{"compound": "Ge₂SSe₅Sn₆Te₂", "space_group": "Pm, No. 6", "method": "GLLB-SC", "harmonic average of the effective mass of holes over crystal directions [m_e]": 0.535}
{"compound": "Mg2CdHg3O6", "space_group": "R3", "method": "MACE-MPA-0 (machine-learned potential)", "modulus of rigidity (Hill average) [GPa]": 18.24, "Hill-averaged Young's modulus [GPa]": 51.03, "elastic modulus C11 [GPa]": 103.9, "elastic modulus C12 [GPa]": 66.40, "elastic modulus C13 [GPa]": 67.14, "elastic modulus C33 [GPa]": 162.8}